Calculated properties

Formula  Space group  Functional  Near-Fermi-level density of states (DOS, window half-width ≈ 0.4 eV) [states/eV per atom]
CrMo4Si3  I4/mcm, #140  DFT (r2SCAN)  0.655